Simulation summary

According to DD-r²SCANH with spin-orbit coupling, orthorhombic Ba₄P₂O [No. 64] has a calculated band gap E_g of 1.88 eV. At the PBE level, trigonal W₂Al [No. 164] shows a calculated band gap E_g of 0.00 eV. At the PBEsol level, trigonal Li₂Ba₆Cd₂S₉ [No. 156] shows a calculated band gap E_g of 0.68 eV. At the r²SCAN level, trigonal PtAu [No. 156] shows a calculated band gap E_g of 0.00 eV. Measurements on Au0.5Pt0.5 (alloy) find a band gap of 0 eV (metallic, no gap). According to r²SCAN+rVV10, PdPtCl6 [C2/c] (no spin) has a calculated band gap E_g of 1.38 eV. At the HSE06 level, α-cristobalite beryllium fluoride [No. 92] shows a calculated band gap E_g of 10.68 eV. At the HSE06 level, trigonal BaPa₂O₆ [No. 164] shows a calculated band gap E_g of 4.89 eV. At the DD-r²SCANH with spin-orbit coupling level, monoclinic Cs₂P₄O₁₁ [No. 5] shows a calculated band gap E_g of 9.86 eV. At the HSE06 level, orthorhombic Cs₂LiNbS₄ [No. 70] shows a calculated band gap E_g of 3.31 eV. According to HSEsol, rhombohedral Mg₃TeSe₂ [No. 160] has a calculated band gap E_g of 2.48 eV. According to r²SCANh, tetragonal Tl₂LaClF₄ [No. 123] has a calculated band gap E_g of 3.96 eV. At the HSE06 level, tetragonal Sr₂Zn₃As₂O₂ [No. 139] shows a calculated band gap E_g of 1.50 eV.